First-principles data

[r²SCAN+U shifted to the HSE06 gap] Rb2Cr2O(AsO4)2 (space group Pnma): refractive index at 589 nm (along a) = 1.79, refractive index at 589 nm (along b) = 1.79, refractive index at 589 nm (along c) = 1.76
[r²SCAN shifted to the HSE06 gap] Rb₃Ac₃HfO₈ (space group No. 166): refractive index at 589 nm (across c) = 1.88, refractive index at 589 nm (along c) = 1.78
[r²SCAN shifted to the HSE06 gap] PbFCl-type HoSF: refractive index at 589 nm (across c) = 2.50, refractive index at 589 nm (along c) = 2.25
[r²SCAN+U shifted to the HSE06 gap] Ca₂MnTa₂O₈ (space group No. 15): refractive index at 589 nm (at 26° from a) = 2.01, refractive index at 589 nm (along b) = 2.05, refractive index at 589 nm (at 28° from c) = 2.06
[r²SCAN+rVV10 shifted to the HSE06 gap] CsAuCl₂ (space group No. 166): refractive index at 589 nm (across c) = 1.53, refractive index at 589 nm (along c) = 1.68
[r²SCAN+rVV10 shifted to the HSE06 gap] C₁₄H₁₄O₅ (space group No. 2): refractive index at 589 nm (at 56° from c) = 1.57, refractive index at 589 nm (at 46° from a) = 1.80, refractive index at 589 nm (at 37° from c) = 2.47
[r²SCAN+rVV10 shifted to the HSE06 gap] K₂MnZr₂Te₆ (space group No. 12): refractive index at 589 nm (at 7° from a) = 3.62, refractive index at 589 nm (nearly perpendicular to the ab plane) = 3.38, refractive index at 589 nm (at 6° from b) = 3.74
[r²SCAN+rVV10 shifted to the HSE06 gap] Te₂O₃F₃ (space group No. 148): refractive index at 589 nm (across c) = 1.97, refractive index at 589 nm (along c) = 1.84
[r²SCAN shifted to the HSE06 gap] KNpO₂(NO₃)₃ (space group No. 15): refractive index at 589 nm (at 29° from a) = 1.57, refractive index at 589 nm (at 55° from c) = 1.72, refractive index at 589 nm (along b) = 1.74
[r²SCAN+rVV10 shifted to the HSE06 gap] InGeF₃ (space group No. 11): refractive index at 589 nm (at 30° from c) = 1.95, refractive index at 589 nm (along b) = 2.02, refractive index at 589 nm (at 47° from a) = 2.02
[r²SCAN+rVV10 shifted to the HSE06 gap] KTlAgBr₆ (space group No. 5): refractive index at 589 nm (at 34° from a) = 1.94, refractive index at 589 nm (along b) = 2.41, refractive index at 589 nm (at 40° from c) = 2.68
[r²SCAN shifted to the HSE06 gap] Ag₆SeS₂ (space group No. 12): refractive index at 589 nm (along b) = 2.83, refractive index at 589 nm (perpendicular to the bc plane) = 3.56, refractive index at 589 nm (along c) = 3.76
[r²SCAN shifted to the HSE06 gap] BaRuO₄Br (space group No. 12): refractive index at 589 nm (along b) = 1.69, refractive index at 589 nm (at 5° from a) = 1.75, refractive index at 589 nm (nearly perpendicular to the ab plane) = 2.06
[r²SCAN shifted to the HSE06 gap] V₂O₂(CN₂) (space group No. 164): refractive index at 589 nm (across c) = 2.29, refractive index at 589 nm (along c) = 2.79
[r²SCAN+rVV10 shifted to the HSE06 gap] C₁₂H₂₈Br₁₂Cu₆N₄Pb (space group No. 148): refractive index at 589 nm (across c) = 1.93, refractive index at 589 nm (along c) = 1.96
[r²SCAN shifted to the HSE06 gap] CsCu₂Sc₃Se₆ (space group No. 12): refractive index at 589 nm (nearly perpendicular to the bc plane) = 3.16, refractive index at 589 nm (at 4° from c) = 3.30, refractive index at 589 nm (along b) = 3.44
[r²SCAN shifted to the HSE06 gap] Rh(SO₄)F (space group No. 2): refractive index at 589 nm (at 39° from a) = 2.02, refractive index at 589 nm (at 52° from a) = 2.08, refractive index at 589 nm (at 50° from b) = 2.13
[r²SCAN+rVV10 shifted to the HSE06 gap] C₁₃H₁₅N₃O₃ (space group No. 9): refractive index at 589 nm (along b) = 1.62, refractive index at 589 nm (at 48° from c) = 1.86, refractive index at 589 nm (at 35° from a) = 2.00
[r²SCAN shifted to the HSE06 gap] BaFe₂OS₂ (space group No. 59): refractive index at 589 nm (along a) = 2.81, refractive index at 589 nm (along b) = 2.46, refractive index at 589 nm (along c) = 2.63
[r²SCAN shifted to the HSE06 gap] Ga2MoO6 (space group P42/mnm): refractive index at 589 nm (across c) = 2.50, refractive index at 589 nm (along c) = 2.65
[r²SCAN+rVV10 shifted to the HSE06 gap] RbAgLaCl₅ (space group No. 15): refractive index at 589 nm (at 31° from c) = 1.71, refractive index at 589 nm (at 49° from a) = 1.75, refractive index at 589 nm (along b) = 1.76
[r²SCAN shifted to the HSE06 gap] NpO₂Cl₂ (space group No. 62): refractive index at 589 nm (along a) = 1.99, refractive index at 589 nm (along b) = 2.41, refractive index at 589 nm (along c) = 1.98
[r²SCAN shifted to the HSE06 gap] MgTaF₆ (space group No. 12): refractive index at 589 nm (nearly perpendicular to the bc plane) = 1.47, refractive index at 589 nm (at 4° from c) = 1.48, refractive index at 589 nm (along b) = 1.48
[r²SCAN shifted to the HSE06 gap] SrRuO₃ (space group No. 12): refractive index at 589 nm (at 30° from a) = 2.30, refractive index at 589 nm (along b) = 3.70, refractive index at 589 nm (at 41° from c) = 4.62
[r²SCAN+rVV10 shifted to the HSE06 gap] Zn₂RuCl₈ (space group No. 2): refractive index at 589 nm (along a) = 0.35, refractive index at 589 nm (at 3° from b) = 2.20, refractive index at 589 nm (perpendicular to the ab plane) = 2.28
[r²SCAN+rVV10 shifted to the HSE06 gap] MoTeSe (space group No. 164): refractive index at 589 nm (across c) = 5.13, refractive index at 589 nm (along c) = 3.86
[r²SCAN+rVV10 shifted to the HSE06 gap] Rb₂PtBr₂Cl₄ (space group No. 139): refractive index at 589 nm (across c) = 2.02, refractive index at 589 nm (along c) = 2.20
[r²SCAN shifted to the HSE06 gap] Li2PbCeSe4 (space group P2/m): refractive index at 589 nm (at 45° from a) = 2.96, refractive index at 589 nm (along b) = 3.13, refractive index at 589 nm (at 24° from c) = 3.33
[r²SCAN+rVV10 shifted to the HSE06 gap] In₂SnSe₄ (space group No. 111): refractive index at 589 nm (across c) = 3.05, refractive index at 589 nm (along c) = 4.40
[r²SCAN+rVV10 shifted to the HSE06 gap] K₂CaYbBi₂ (space group No. 115): refractive index at 589 nm (across c) = 2.53, refractive index at 589 nm (along c) = 2.52
[r²SCAN+rVV10 shifted to the HSE06 gap] CsAuPSeS₂ (space group No. 12): refractive index at 589 nm (along b) = 2.37, refractive index at 589 nm (at 21° from a) = 2.42, refractive index at 589 nm (at 43° from c) = 2.50
[r²SCAN shifted to the HSE06 gap + SOC] TlCaYCl6 (space group P-31c): refractive index at 589 nm (across c) = 1.79, refractive index at 589 nm (along c) = 1.78